Computed values

## Si(OEt)4 adsorbed on fluorinated monoclinic HfO2(-111), with 18.3 F per nm², coverage 0.76 per nm², intact
ωB97M-V//r2SCAN+rVV10 results
remark: not checked against measurements; the surface is metastable, as it has a lower form; a bond of the surface opens
adsorption energy (negative if bound): -1.83 eV

## WCl5 on a single free h-BN sheet, undissociated, 0.74 molecules/nm²
RPBE-D3//r2SCAN+rVV10 results
remark: not checked against measurements
adsorption energy (negative if bound): -0.43 eV

## AlMe2Cl adsorbed on amorphous Al2O3 with 7.2 F per nm², coverage 0.90 per nm², intact
RPBE-D3//r2SCAN+rVV10 results
remark: not checked against measurements; one small patch, and a learned potential made the glass; counts from the monomer, though the vapour can be largely dimers; the surface is metastable, as it has a lower form; a bond of the surface opens
adsorption energy (negative if bound): -1.72 eV

## SiO adsorbed on Rh(211)
RPBE//rev-vdW-DF2 results
remark: the same calculation in rev-vdW-DF2 missed its lab check
adsorption energy (negative if bound): -3.28 eV
formation energy (against H2O(g), SiH4(g) and H2(g)): -1.92 eV